Computed values

With hybrid DFT (HSE06), we obtain for a (101) slab of tetragonal barium lutetium oxide Ba3Lu2O6 in I4/mmm (12.6 Å film) a surface energy of 0.65 J/m2.
Calculations on Al_{i}^{0} in trigonal Hf-Pd-Ni-Al compound HfPdNiAl in P-3m1 (32-atom cell) with DFT-LDA yield a density of states within about 0.4 eV of the Fermi level of 0.529 states/eV per atom.
With PET-OMAD-S (machine-learned potential), we obtain for tetragonal Cu-Ga-Al compound CuGa4Al in I4/mcm a shear modulus (Hill average) of 24.07 GPa, a Young's modulus (Hill average) of 65.16 GPa, an elastic constant C11 of 116.6 GPa, an elastic constant C12 of 46.36 GPa, an elastic constant C13 of 51.66 GPa and an elastic constant C33 of 136.9 GPa.
Calculations on Cl_{Te} (site 3 of 3) in trigonal Pt2Se3Te3Ti in P3m1 (1 in 12) with PBEsol+DMFT yield a largest lasting moment of a d shell in the paramagnet of 0.455 μB and a largest instantaneous moment of a d shell of 1.513 μB.
Calculations on C_{N} (next to 3 Ga and 3 In) in trigonal scandium indium gallium nitride Sc3In2GaN6 in P-3m1 (1 in 18) with DFT (r2SCAN) yield a substitution energy of 3.17 eV.
Calculations on Rh_{Ir} in rhombohedral La-Ir-Co-Al compound LaIr2CoAl4 in R-3m (1 in 8) with DFT-LDA yield a density of states within about 0.4 eV of the Fermi level of 0.442 states/eV per atom.
Calculations on orthorhombic Ca-Pd-Pt-Al compound Ca2PdPt5Al4 in Cmmm with SevenNet-0 (machine-learned potential) yield a transverse speed of sound in a polycrystal of 2.031 km/s and an elastic Debye temperature of 259.5 K.
Calculations on the (100) surface of CaAgAsO4 in I-4 (5.6 Å film) with DFT (PBEsol) yield a surface energy of 0.34 J/m2.
Calculations on a (100) slab of tetragonal U-Cu-Bi compound UCuBi2 in P4/nmm (6.8 Å film) with DFT-LDA (remark: not the ground state) yield a work function of 4.05 eV.
Calculations on a neutral C interstitial in Si6CGe5 in Pm (24-atom cell, from the pure elements) with DFT (PBEsol) yield a defect formation energy of 1.01 eV.
Calculations on a (100) slab of orthorhombic Ta-Pd compound TaPd3 in Pmmn (9.1 Å film) with rev-vdW-DF2 yield a density of states within about 0.2 eV of the Fermi level of 0.706 states/eV per atom.
Calculations on Hg3ZnSe2Te2 in Pm with DFT (r2SCAN) yield a lattice constant a of 7.678 Å, a lattice constant b of 4.402 Å and a lattice constant c of 7.713 Å.